{"compound": "Ge3SiO8", "space_group": "C2, no. 5", "system": "neutral v_O defect (site 3 of 4), vs. pure elements, 24 atoms/cell", "method": "r2SCAN+rVV10", "remark": "doubtful: it includes the strain energy of another functional's geometry", "formation energy E_f [eV]": 4.34}
{"compound": "Sc2InGaO6", "space_group": "R3", "system": "neutral Sc vacancy (site 1 of 2), 40-atom cell, from the pure elements", "method": "PBEsol", "formation energy E_f [eV]": 13.49}
{"compound": "alpha-sodium aluminum dioxide", "system": "neutral v_O defect, +1.2% biaxial epitaxial strain on (0001) (ordered-phase indexing), 28-atom simulation cell, elemental phases as reference", "method": "PBE", "formation energy E_f [eV]": 6.53}
{"compound": "BaSn3", "space_group": "P6_3/mmc, no. 194", "system": "neutral N_i defect, 24-atom supercell, Sn-rich conditions", "method": "PET-OMat-S (machine-learned potential)", "formation energy E_f [eV]": 1.04}
{"compound": "MgZn2Te3", "space_group": "Pmm2, no. 25", "system": "neutral v_Zn defect (site 2 of 3), vs. pure elements, 24 atoms/cell", "method": "PBE", "formation energy E_f [eV]": 2.52}
{"compound": "Ti2CN", "space_group": "R-3m, no. 166", "system": "neutral C_N defect, vs. pure elements, 28 atoms/cell", "method": "PBE", "formation energy E_f [eV]": 1.70}
{"compound": "fcc iridium", "space_group": "Fm-3m, no. 225", "system": "neutral Ir_i defect, vs. pure elements, 27 atoms/cell", "method": "TPSS", "remark": "doubtful: it includes the strain energy of another functional's geometry", "formation energy E_f [eV]": 11.89}
{"compound": "Al2InGa3N3P3", "space_group": "P31m, no. 157", "system": "neutral Ga_Al defect, vs. pure elements, 36 atoms/cell", "method": "PBEsol", "formation energy E_f [eV]": 1.30}
{"compound": "HfZrSe4", "space_group": "R-3m, no. 166", "system": "neutral v_Se defect (next to 3 Hf, 3 Se and 1 Zr), vs. pure elements, 24 atoms/cell", "method": "r²SCAN", "formation energy E_f [eV]": -0.22}
{"compound": "quartz-type germanium(IV) oxide", "system": "neutral v_O defect, 27-atom supercell, Ge-rich conditions", "method": "PBE", "remark": "doubtful: it includes the strain energy of another functional's geometry", "formation energy E_f [eV]": 0.45}
{"compound": "Ca2ZnN2", "space_group": "I4/mmm", "system": "neutral N vacancy, 25-atom cell, from the pure elements", "method": "revPBE", "remark": "doubtful: it includes the strain energy of another functional's geometry", "formation energy E_f [eV]": 1.14}
{"compound": "Mg2TiGeO6", "space_group": "R3, no. 146", "system": "neutral Ge_Mg defect (site 1 of 2), vs. pure elements, 40 atoms/cell", "method": "optB86b-vdW", "remark": "doubtful: it includes the strain energy of another functional's geometry", "formation energy E_f [eV]": 4.79}
{"compound": "InGaN2", "space_group": "R3m, no. 160", "system": "neutral v_N defect (next to 3 Ga and 1 In), vs. pure elements, 28 atoms/cell", "method": "PBE+D3(BJ)", "remark": "doubtful: it includes the strain energy of another functional's geometry", "formation energy E_f [eV]": 2.55}
{"compound": "HfSTe", "space_group": "P3m1, no. 156", "system": "neutral v_Hf defect, vs. pure elements, 27 atoms/cell", "method": "LDA", "remark": "doubtful: it includes the strain energy of another functional's geometry", "formation energy E_f [eV]": 4.69}
{"compound": "TaNb3P4", "space_group": "P1", "system": "neutral P interstitial, 24-atom cell, from the pure elements", "method": "PBE", "remark": "doubtful: it includes the strain energy of another functional's geometry", "formation energy E_f [eV]": 4.06}
{"compound": "TiNbO4", "space_group": "Cmmm, no. 65", "system": "neutral v_Nb defect, vs. pure elements, 24 atoms/cell", "method": "SevenNet-0 (machine-learned potential)", "formation energy E_f [eV]": 4.17}
{"compound": "TaV4Mo", "space_group": "F-43m", "system": "neutral B interstitial, 24-atom cell, from the pure elements", "method": "r²SCAN", "remark": "doubtful: it includes the strain energy of another functional's geometry", "formation energy E_f [eV]": 1.03}
{"compound": "NbMoS4", "space_group": "P-6m2", "system": "neutral S-on-Nb antisite, 24-atom cell, from the pure elements", "method": "PET-MAD-S 1.6 (machine-learned potential)", "remark": "doubtful: it includes the strain energy of another functional's geometry", "formation energy E_f [eV]": 5.60}
{"compound": "Nb3WC4", "space_group": "Pm-3m, no. 221", "system": "neutral Nb_W defect, vs. pure elements, 32 atoms/cell", "method": "SevenNet-l3i5 (machine-learned potential)", "formation energy E_f [eV]": -1.68}
{"compound": "YScFe4", "space_group": "F-43m, no. 216", "system": "neutral v_Sc defect, vs. pure elements, 24 atoms/cell", "method": "LDA", "remark": "doubtful: it includes the strain energy of another functional's geometry", "formation energy E_f [eV]": 3.23}
{"compound": "InAlAsBi", "space_group": "Pm", "system": "neutral In-on-Al antisite (site 1 of 2), 32-atom cell, from the pure elements", "method": "LDA", "remark": "doubtful: it includes the strain energy of another functional's geometry", "formation energy E_f [eV]": 0.11}
{"compound": "ZrGeTe4", "space_group": "Cmc2_1, no. 36", "system": "neutral v_Te defect (site 1 of 4), vs. pure elements, 36 atoms/cell", "method": "r²SCAN", "formation energy E_f [eV]": 0.61}
{"compound": "CaFe2PAs", "space_group": "I4mm, no. 107", "system": "neutral P_As defect, vs. pure elements, 25 atoms/cell", "method": "LDA", "remark": "doubtful: it includes the strain energy of another functional's geometry", "formation energy E_f [eV]": -0.78}
{"compound": "GeSi2N4", "space_group": "Pm", "system": "neutral N vacancy (site 5 of 8), 28-atom cell, from the pure elements", "method": "PBEsol", "formation energy E_f [eV]": 4.63}
{"compound": "GaP", "space_group": "R-3m", "system": "neutral Ga interstitial, 28-atom cell, Ga-rich", "method": "SCAN", "remark": "doubtful: it includes the strain energy of another functional's geometry", "formation energy E_f [eV]": 2.97}
{"compound": "MgCd", "space_group": "P3m1, no. 156", "system": "neutral v_Cd defect (site 1 of 3), 24-atom supercell, Mg-rich conditions", "method": "PW91", "remark": "doubtful: it includes the strain energy of another functional's geometry", "formation energy E_f [eV]": 0.63}
{"compound": "Pd6GeSi2", "space_group": "P3", "system": "neutral Si vacancy (site 2 of 2), 27-atom cell, from the pure elements", "method": "AM05", "remark": "doubtful: it includes the strain energy of another functional's geometry", "formation energy E_f [eV]": 3.47}
{"compound": "SnSi5C6", "space_group": "Cm, no. 8", "system": "neutral v_Si defect (site 1 of 5), vs. pure elements, 36 atoms/cell", "method": "PET-OMAD-S (machine-learned potential)", "formation energy E_f [eV]": 7.01}
{"compound": "Mo2SSe3", "space_group": "P-1", "system": "neutral Mo interstitial, 24-atom cell, from the pure elements", "method": "optB88-vdW", "remark": "doubtful: it includes the strain energy of another functional's geometry", "formation energy E_f [eV]": 5.18}
{"compound": "GaAlN2", "space_group": "Cm, no. 8", "system": "neutral Al_i defect, vs. pure elements, 36 atoms/cell", "method": "LDA", "remark": "doubtful: it includes the strain energy of another functional's geometry", "formation energy E_f [eV]": 6.90}
{"compound": "CuPt-ordered InGaAs2", "system": "neutral v_In defect, vs. pure elements, 28 atoms/cell", "method": "r²SCAN", "remark": "doubtful: it includes the strain energy of another functional's geometry", "formation energy E_f [eV]": 3.46}
{"compound": "WTiC2", "space_group": "P-6m2", "system": "neutral Ti interstitial, 32-atom cell, from the pure elements", "method": "r²SCAN", "formation energy E_f [eV]": 2.74}